First-principles data

Within PBEsol, a (11-20)-oriented rhombohedral InGaNSb surface (R3m) (3.9 Å thick film) is found to have an avg. NN distance rNN of 2.093 Å, a slab thickness between the outermost nuclei of 3.156 Å and a minimum distance between any two atoms of 1.853 Å.
Within PBEsol, a (100)-oriented tetragonal Ga2AlP2As surface (I-4m2) (7.8 Å thick film) is found to have a calculated band gap of 1.03 eV.
The (110) surface of chalcopyrite BeSnAs2 (I-42d) (4.0 Å film) was studied in r2SCAN, where its surface energy per unit area equals 0.68 J/m2.
Within SevenNet-0 (machine-learned potential), Vac(P)× (next to 2 V) in monoclinic BiVP2Br2 (Pm) (24-atom cell, μi = μi(pure element)) (remark: doubtful: it includes the strain energy of another functional's geometry) is found to have a formation energy E_f of 0.06 eV.
Within PBE, trigonal Ru2RhAl3 (P-3m1) (remark: doubtful) is found to have a density of states N(E) averaged over approximately EF ± 0.4 eV of 0.515 states/eV per atom.
Within r2SCAN, a neutral C vacancy (next to 4 Si) in SnSiC2 (P3m1) (32-atom cell, from the pure elements) (remark: doubtful: it includes the strain energy of another functional's geometry) is found to have a formation energy E_f of 3.41 eV.
orthorhombic Pb2ZrTiO6 (Amm2) was studied in WC, where its calculated largest spacing between adjacent energy levels near the Fermi level equals 2.192 eV and its calculated E_LUMO − E_HOMO equals 2.192 eV.
Within PBE+D3, a (0001)-oriented hcp Cu surface (P63/mmc) (4.1 Å thick film) is found to have a density of states N(E) averaged over approximately EF ± 0.2 eV of 0.301 states/eV per atom.
Within LDA, a sheet of CdI2-type HfS2 (layer count 3) is found to have a CBM depth below vacuum of 5.53 eV.
monoclinic ordered Sc0.6In0.4N (C2/m) was studied in PET-MAD-S 1.6 (machine-learned potential), where its bulk modulus B0 equals 191 GPa.
Within MACE-MPA-0 (machine-learned potential), monoclinic ordered In1.5Al0.5O3 (Cm) is found to have a Hill shear modulus of 44.51 GPa, a Young's modulus (Voigt–Reuss–Hill average) of 117.6 GPa, a highest Γ-point phonon frequency of the simulation cell of 668.6 cm^-1, a Voigt-Reuss-Hill Poisson ratio ν_VRH of 0.321, a longitudinal wave speed cL in a polycrystal of 5.390 km s⁻¹ and a shear sound speed (polycrystalline) of 2.766 km s⁻¹.
Within HSE06@PBE, MgAl2O4 spinel (Fd-3m) is found to have a calculated band gap of 7.06 eV.
Within PET-OMat-S (machine-learned potential), hexagonal La2Zn6PbSi3 (P-6m2) is found to have an average volume per atom of 20.1 A^3/atom.
a (100)-oriented orthorhombic ordered InP0.8As0.2 surface (Imm2) (8.5 Å thick film) was studied in PBE, where its surface energy per unit area equals 0.55 J/m2.
a (0001)-oriented α-Ti surface (11.6 Å thick film) was studied in r2SCAN, where its WF equals 4.61 eV. Experimentally, it has a work function of 4.45 eV (hcp, (0001) face).
Within PBEsol, Na(Ag) in cubic Cs2AgBiBr6 (Fm-3m) (1/4 substitution) is found to have a cell parameter a of 11.23 Å, a mean distance between the dopant and its 6 nearest neighbours of 2.807 Å and a change in average atomic volume of 1.029 %.
Within PBE, monoclinic Cd3SSeTe (Cm) is found to have a Hill shear modulus of 14.99 GPa, a Young's modulus (Voigt–Reuss–Hill average) of 40.37 GPa, a Voigt-Reuss-Hill Poisson ratio ν_VRH of 0.346, a longitudinal wave speed cL in a polycrystal of 3.491 km s⁻¹ and a shear sound speed (polycrystalline) of 1.693 km s⁻¹.
orthorhombic PdNiSi2 (Pmn21) was studied in PBEsol, where its average volume per atom equals 13.3 A^3/atom.
Within WC, the (110) surface of zinc-blende BP (F-43m) (8.0 Å film) is found to have a valence band maximum below the vacuum level of 5.52 eV.
Within PET-OMat-S (machine-learned potential), As(i)× in trigonal InGa4AlAs6 (P3m1) (36-atom cell, μi = μi(pure element)) is found to have a formation energy E_f of 2.44 eV.
The (0001) surface of ilmenite-type ZnSnO3 (R-3) (14.0 Å film) was studied in PBE+D3 (remark: doubtful: it includes the strain energy of another functional's geometry), where its surface energy per unit area equals 0.98 J/m2.
inverse Heusler Cr2CoAl was studied in MACE-MPA-0 (machine-learned potential), where its frequency of the lowest Γ-point optical mode (negative values denote imaginary frequencies) equals 164.6 cm^-1.
orthorhombic MnFeNi (Pmmm) was studied in MEAM (force field), where its frequency of the lowest Γ-point optical mode (negative values denote imaginary frequencies) equals 86.92 cm^-1.
hexagonal Ta5NbN6 (P-62m) was studied in PBEsol, where its average volume per atom equals 11.2 A^3/atom.